Computed values

Within HISS, nitrogen on the oxygen site near the interface of a-Al$_{2}$O$_{3}$ on a-InGaZnO$_{4}$ (0.2 Å from interface 1 on the amorphous InGaZnO$_{4}$ side) (remark: one site in one model; the glass itself may hold the carrier; includes a wider rearrangement of the stack; an unsure charge correction; its depth differs with its charge; the same calculation in HSE06 missed its lab check) is found to have a defect level (+7/+5) above E$_{V}$ of a-InGaZnO$_{4}$ of 0.67 eV. nitrogen on the oxygen site near the interface of a-SiO$_{2}$ on a-InGaZnO$_{4}$ (distance to interface 1 = 0.3 Å, in a-SiO$_{2}$, nearest neighbors 1 × In, 1 × Si, 1 × Zn) was studied in HSE06 (remark: one site in one model; a metastable level; includes a wider rearrangement of the stack; not converged with the cell's size; this method missed its lab check), where its defect level (+3/+2) above E$_{V}$ of a-InGaZnO$_{4}$ equals 2.01 eV, its E$_{C}$ − E$_{t}$ (+3/+2, a-InGaZnO$_{4}$) equals 0.61 eV, its defect level (+3/+2) above E$_{V}$ of a-SiO$_{2}$ equals 2.41 eV, its E$_{C}$ − E$_{t}$ (+3/+2, a-SiO$_{2}$) equals 5.06 eV, its defect level (+2/+1) above E$_{V}$ of a-InGaZnO$_{4}$ equals 1.33 eV and its E$_{C}$ − E$_{t}$ (+2/+1, a-InGaZnO$_{4}$) equals 1.30 eV. gallium on the hafnium site near the interface of a-HfO$_{2}$ on a-InGaZnO$_{4}$ (site in the amorphous HfO$_{2}$ film, 0.6 Å off interface 2, CN = 8 (O)) was studied in TASK (remark: one site in one model; a metastable level in HSE06; the glass itself may hold the carrier; involves a charge at which the stack's own anions bond to each other; the same calculation in HSE06 missed its lab check), where its defect level (+1/0) above E$_{V}$ of a-InGaZnO$_{4}$ equals 0.57 eV.